crystal  space group  functional  remark  net moment [μB/atom]
AsAu₃S₄  I-42m, #121  r2SCAN  -  0.00
TlY₃  Pm-3m, #221  r2SCAN  -  0.47
SiTiY  P4/nmm, #129  r2SCAN+rVV10  -  0.15
Cu₄Dy₄K₂Se₉  C2/m, #12  r2SCAN  4f moments left out  0.00
InO₆Sr₂Ta  P2₁/c, #14  r2SCAN  -  0.00
PrScO3  Pnma  HSE06  4f moments left out  0.00
BBeFe  Cmcm, #63  r2SCAN  -  0.00
AlNb₈O₄₈Sb₇Ti₈  P1, #1  r2SCANh  -  0.00
GaO₃₂P₈Sb₇  Cm, #8  rev-vdW-DF2  -  0.00
Cu2MgSiSe4  Pmn21  r2SCANh  -  0.00
stannite Cu2CdSiTe4  I-42m  r2SCANh  -  0.00
Ba₂Nb₄O₉Ta  P4/mmm, #123  r2SCAN  -  0.00